First-principles data

Q: What does r²SCAN+rVV10 give for orthorhombic CdAs2 in Pna21, #33?
A: The highest phonon frequency is 266 cm-1, the highest longitudinal phonon frequency at gamma is 266 cm-1, the mean phonon frequency is 149 cm-1, the Debye temperature of the mean phonon frequency is 286 K, the widest phonon gap is 18 cm-1 and the zero point energy is 27.7 meV/atom.

Q: What does r²SCAN give for rhombohedral Ba3Lu4O9 in R32, #155?
A: The highest phonon frequency is 691 cm-1, the highest longitudinal phonon frequency at gamma is 691 cm-1, the mean phonon frequency is 254 cm-1, the Debye temperature of the mean phonon frequency is 487 K, the widest phonon gap is 10 cm-1 and the zero point energy is 47.2 meV/atom.

Task: estimate the r²SCAN result for BaCuTiS3 in Cmcm.
Answer: highest phonon frequency 328 cm-1, highest longitudinal phonon frequency at gamma 324 cm-1, mean phonon frequency 187 cm-1, Debye temperature of the mean phonon frequency 358 K, widest phonon gap 0 cm-1 and zero point energy 34.7 meV/atom

Q: What does r²SCAN+U give for Sr2CoO4 in I4/mmm (remark: has imaginary modes; may be too low, without LO-TO splitting)?
A: The highest phonon frequency is 597 cm-1.

Task: estimate the r²SCAN result for tetragonal YbBi2O4Cl in P4/mmm, #123.
Answer: highest phonon frequency 599 cm-1, mean phonon frequency 260 cm-1, Debye temperature of the mean phonon frequency 499 K, widest phonon gap 0 cm-1, zero point energy 48.4 meV/atom and isochoric specific heat at 298 K 0.246 J/(g K)

Q: What does r²SCAN give for orthorhombic YCuS2 in P212121, #19?
A: The highest phonon frequency is 364 cm-1, the mean phonon frequency is 180 cm-1, the Debye temperature of the mean phonon frequency is 345 K, the widest phonon gap is 0 cm-1, the zero point energy is 33.4 meV/atom and the isochoric specific heat at 298 K is 0.428 J/(g K).

Q: What does r²SCAN give for cubic TiMnPtAl in F-43m, #216?
A: The highest phonon frequency is 411 cm-1, the highest longitudinal phonon frequency at gamma is 360 cm-1, the mean phonon frequency is 238 cm-1, the Debye temperature of the mean phonon frequency is 457 K, the widest phonon gap is 64 cm-1 and the zero point energy is 44.3 meV/atom.

Q: What does r²SCAN give for A15 Mo3Pt?
A: The highest phonon frequency is 261 cm-1.

Q: What does r²SCAN+rVV10 give for tetragonal SrSbTe2F in P4/nmm, #129 (remark: has imaginary modes; may be too low, without LO-TO splitting)?
A: The highest phonon frequency is 298 cm-1.

Task: estimate the r²SCAN result for tetragonal Sn3Ge in P-4m2, #115 (remark: may be too low, without LO-TO splitting).
Answer: highest phonon frequency 218 cm-1

Task: estimate the r²SCAN+U result for Na2NiF5 in C2/c.
Answer: highest phonon frequency 654 cm-1, highest longitudinal phonon frequency at gamma 654 cm-1, mean phonon frequency 278 cm-1, Debye temperature of the mean phonon frequency 534 K, widest phonon gap 96 cm-1 and zero point energy 51.8 meV/atom

Q: What does r²SCAN give for monoclinic K3NaTh2O6 in C2/c, #15?
A: The highest phonon frequency is 561 cm-1, the mean phonon frequency is 229 cm-1, the Debye temperature of the mean phonon frequency is 439 K, the widest phonon gap is 0 cm-1, the zero point energy is 42.6 meV/atom and the isochoric specific heat at 298 K is 0.378 J/(g K).

Task: estimate the r²SCAN+U result for MoSiP3O11 in R-3c.
Answer: highest phonon frequency 1309 cm-1, mean phonon frequency 547 cm-1, Debye temperature of the mean phonon frequency 1049 K, widest phonon gap 112 cm-1, zero point energy 101.7 meV/atom and isochoric specific heat at 298 K 0.618 J/(g K)

Task: estimate the r²SCAN result for YAlWO6 in P-31c.
Answer: highest phonon frequency 838 cm-1, mean phonon frequency 401 cm-1, Debye temperature of the mean phonon frequency 770 K, widest phonon gap 36 cm-1, zero point energy 74.6 meV/atom and isochoric specific heat at 298 K 0.409 J/(g K)

Task: estimate the r²SCAN result for orthorhombic Mg3WN4 in Pmn21, #31.
Answer: highest phonon frequency 929 cm-1, mean phonon frequency 425 cm-1, Debye temperature of the mean phonon frequency 815 K, widest phonon gap 127 cm-1, zero point energy 79.0 meV/atom and isochoric specific heat at 298 K 0.448 J/(g K)

Task: estimate the r²SCAN+rVV10 result for Mg(NH3)2Cl2 in Imma.
Answer: highest phonon frequency 3529 cm-1, highest longitudinal phonon frequency at gamma 3529 cm-1, mean phonon frequency 1074 cm-1, Debye temperature of the mean phonon frequency 2060 K, widest phonon gap 1700 cm-1 and zero point energy 199.7 meV/atom

Task: estimate the r²SCAN+rVV10 result for monoclinic Ba2ZnSbN in P21/m, #11.
Answer: highest phonon frequency 614 cm-1, highest longitudinal phonon frequency at gamma 614 cm-1, mean phonon frequency 152 cm-1, Debye temperature of the mean phonon frequency 292 K, widest phonon gap 244 cm-1 and zero point energy 28.3 meV/atom

Q: What does r²SCAN give for kröhnkite-type Na2Cd(SO4)2·2H2O?
A: The highest phonon frequency is 3399 cm-1, the mean phonon frequency is 704 cm-1, the Debye temperature of the mean phonon frequency is 1351 K, the widest phonon gap is 1599 cm-1, the zero point energy is 131.0 meV/atom and the isochoric specific heat at 298 K is 0.738 J/(g K).

Task: estimate the r²SCAN result for monoclinic TlCr3S5 in C2/m, #12.
Answer: highest phonon frequency 386 cm-1, highest longitudinal phonon frequency at gamma 380 cm-1, mean phonon frequency 226 cm-1, Debye temperature of the mean phonon frequency 433 K, widest phonon gap 0 cm-1 and zero point energy 42.0 meV/atom

Q: What does r²SCAN give for orthorhombic Zr3GaO in Cmcm, #63?
A: The highest phonon frequency is 439 cm-1, the mean phonon frequency is 213 cm-1, the Debye temperature of the mean phonon frequency is 409 K, the widest phonon gap is 117 cm-1, the zero point energy is 39.7 meV/atom and the isochoric specific heat at 298 K is 0.314 J/(g K).

Q: What does r²SCAN give for D019 Fe3Ge in P63/mmc, #194?
A: The highest phonon frequency is 292 cm-1, the mean phonon frequency is 185 cm-1, the Debye temperature of the mean phonon frequency is 355 K, the widest phonon gap is 0 cm-1, the zero point energy is 34.4 meV/atom and the isochoric specific heat at 298 K is 0.387 J/(g K).

Task: estimate the r²SCAN+U result for MnHfF6 in R-3.
Answer: highest phonon frequency 642 cm-1, mean phonon frequency 253 cm-1, Debye temperature of the mean phonon frequency 486 K, widest phonon gap 154 cm-1, zero point energy 47.1 meV/atom and isochoric specific heat at 298 K 0.492 J/(g K)

Task: estimate the r²SCAN result for Ba4Nb2WO12 in R3m.
Answer: highest phonon frequency 877 cm-1, highest longitudinal phonon frequency at gamma 877 cm-1, mean phonon frequency 313 cm-1, Debye temperature of the mean phonon frequency 600 K, widest phonon gap 31 cm-1 and zero point energy 58.2 meV/atom

Task: estimate the r²SCAN+rVV10 result for trigonal AlSiAsS in P3m1, #156.
Answer: highest phonon frequency 515 cm-1, highest longitudinal phonon frequency at gamma 515 cm-1, mean phonon frequency 267 cm-1, Debye temperature of the mean phonon frequency 512 K, widest phonon gap 79 cm-1 and zero point energy 49.7 meV/atom